Computed values

monoclinic BaAs₃(100) in C2/m, As-terminated, with 2 As beneath by r2SCAN+rVV10 → As surface-atom displacement along the outward normal, referenced to the slab center -0.57 Å
InSiSe3 in C2/m, (20-1) surface, ending in Se over Se and In by r2SCAN+rVV10 → Se surface-atom displacement along the outward normal, referenced to the slab center -0.16 Å
rhombohedral cobalt orthogermanate(112̄0) in R3̄m, terminated by a half layer of CoO₂, with CoGeO₂ beneath by r2SCAN+U → Co surface-atom displacement along the outward normal, referenced to the slab center 0.13 Å
pyrochlore-type lanthanum zirconium oxide(211), terminated by a half layer of LaZr, with 2 O beneath by DFT (r2SCAN) → Zr surface-atom displacement along the outward normal, referenced to the slab center -0.17 Å, La surface-atom displacement along the outward normal, referenced to the slab center -0.10 Å
cubic terbium(III) nitride(100) in Fm3̄m, TbN-terminated, with TbN beneath by DFT (r2SCAN) → Tb surface-atom displacement along the outward normal, referenced to the slab center -0.07 Å, N surface-atom displacement along the outward normal, referenced to the slab center -0.12 Å
Ce3TiSb5 in P63/mcm, (10-10) surface, ending in Ce over Sb by r2SCAN+rVV10 → Ce surface-atom displacement along the outward normal, referenced to the slab center -0.26 Å
ThPtSn in F-43m, (100) surface, ending in half a plane of Pt over ThSn by DFT (r2SCAN) → Pt surface-atom displacement along the outward normal, referenced to the slab center -0.67 Å
half-Heusler RuHfSb(110), RuHfSb-terminated, with RuHfSb beneath by DFT (r2SCAN) → Hf surface-atom displacement along the outward normal, referenced to the slab center -0.17 Å, Ru surface-atom displacement along the outward normal, referenced to the slab center -0.08 Å, Sb surface-atom displacement along the outward normal, referenced to the slab center 0.04 Å
monoclinic indium sesquiselenide(010) in Cc, InSe₂-terminated, with Se beneath by r2SCAN+rVV10 → In surface-atom displacement along the outward normal, referenced to the slab center -0.41 Å
hexagonal Al₃Th(0001) in P6₃/mmc, Al3Th-terminated, with Al3Th beneath by DFT (r2SCAN) → Th surface-atom displacement along the outward normal, referenced to the slab center -0.12 Å, Al surface-atom displacement along the outward normal, referenced to the slab center 0.11 Å
monoclinic NbCaF₇(010) in P2₁/m, F-terminated, with F and CaNbF₃ beneath by DFT (r2SCAN) → F surface-atom displacement along the outward normal, referenced to the slab center 0.16 Å
rhombohedral KTe₃O₆F(011̄2) in R3̄, Te-terminated, with O beneath by DFT (r2SCAN) → Te surface-atom displacement along the outward normal, referenced to the slab center -0.27 Å
C7H12Li2O11S in P-1, (100) surface, ending in half a plane of H over half a plane of H4O4, H, HO, 2 C, half a plane of H and O by r2SCAN+rVV10 → H surface-atom displacement along the outward normal, referenced to the slab center -1.17 Å
orthorhombic Ni₃La₂(001) in Cmce, terminated by a half layer of Ni, with La beneath by DFT (r2SCAN) → Ni surface-atom displacement along the outward normal, referenced to the slab center -0.56 Å
rhombohedral RhGaF₆(011̄2) in R3̄, F-terminated, with 2 F beneath by DFT (r2SCAN) → F surface-atom displacement along the outward normal, referenced to the slab center 0.05 Å
Cs2CoO3 in Cmce, (010) surface, ending in Cs over O by r2SCAN+U → Cs surface-atom displacement along the outward normal, referenced to the slab center -0.13 Å